Calculated properties

| Formula | Space group | Case | Method | Remark | VBM depth below vacuum [eV] | lab value |
|---|---|---|---|---|---|---|
| scandium copper tin sulfide (ScCuSnS3) | Cmc21 | (110) facet, 3.6-Å-thick slab | r2SCAN+SOC | - | 5.18 | - |
| (10-11) δ-Zr3Y4O12 surface | - | 9.6-Å-thick slab | hybrid DFT (HSE06) | - | 6.30 | - |
| lithium iodide (LiI) | Fm-3m | (110) facet, 8.4-Å-thick slab | DFT (PBEsol) | - | 5.84 | LiI (Fm-3m): ionisation energy 7.3 eV (photoemission threshold) |
| SnZrBr6 | C2/m | sheet, 2 layers | rVV10 | - | 6.46 | - |
| rubidium potassium fluoride (Rb4KF5) | I4/m | (001) facet, 11.1-Å-thick slab | hybrid DFT (HSE06) | - | 7.14 | - |
| (010) Pb6Se5Te surface | C2/m | 19.6-Å-thick slab | DFT (PBEsol) | - | 4.47 | - |
| InAgP2Se6 | P-31c | atomically thin sheet, number of layers: 4 | DFT (LDA) | - | 5.59 | - |
| MnGeO3 | C2/c | (001) surface, 5.2 Å film | hybrid DFT (HSE06) | not the ground state | 6.18 | - |